Computed values

formula; symmetry; system; method; valence band maximum below the vacuum level [eV]
(001)-oriented tetragonal Cr2TeO6 surface; No. 136; terminated by CrO2 over TeO2, from the bulk band edges; DFT-HSE06; 6.26
AgIn2SbTe2; I-4m2; (112) surface, ending in InTe over AgSb, from the bulk band edges; DFT-HSE06; 5.09
(010)-oriented orthorhombic thallium tetrathiophosphate surface; No. 62; terminated by Tl over S, from the bulk band edges; r2SCAN+rVV10; 5.09
(010)-oriented orthorhombic K2PdSe2 surface; No. 71; terminated by Se over K2Pd, from the bulk band edges; DFT-HSE06; 5.69
(111)-oriented triclinic LuWO4Cl surface; No. 2; terminated by LuO over OCl, from the bulk band edges; DFT-HSE06; 7.62
(001)-oriented orthorhombic nickel selenate surface; No. 63; terminated by a half-occupied layer of Ni over O, from the bulk band edges; r2SCAN+U; 7.03
(102)-oriented tetragonal Cd2TeSe surface; No. 122; terminated by Cd over Cd2Te2Se2, from the bulk band edges; DFT-HSE06; 5.95
(01-18)-oriented CuPt-ordered In2AsP surface; No. 160; terminated by In2AsP over In2AsP, from the bulk band edges; DFT-HSE06; 5.31
(101)-oriented orthorhombic BaMg2O3 surface; No. 71; terminated by a half-occupied layer of Ba over O, from the bulk band edges; DFT-r2SCAN; 3.28
(110)-oriented orthorhombic Sr3GeO surface; No. 62; terminated by a half-occupied layer of Sr4Ge2 over Sr, from the bulk band edges; DFT-HSE06; 2.35
CuMg2InSe4; Cm; (001) surface, ending in Cu over Se, from the bulk band edges; r2SCAN+rVV10; 4.53
(101)-oriented orthorhombic La3FeO7 surface; No. 63; terminated by a half-occupied layer of O over O and O, from the bulk band edges; DFT-r2SCAN; 5.36
(100)-oriented monoclinic IrSiSe surface; No. 14; terminated by Se over Ir, from the bulk band edges; DFT-HSE06; 5.78
(001)-oriented monoclinic RbCrI3 surface; No. 15; terminated by Rb over 2 I, from the bulk band edges; r2SCAN+U+rVV10; 4.78
(101)-oriented tetragonal HgCdSe2 surface; No. 122; terminated by a half-occupied layer of Se over Hg, Se and Cd, from the bulk band edges; r2SCAN+rVV10; 5.93
(010)-oriented monoclinic Sr2SnVO6 surface; No. 14; terminated by O over O and Sr2SnVO2, from the bulk band edges; DFT-HSE06; 6.49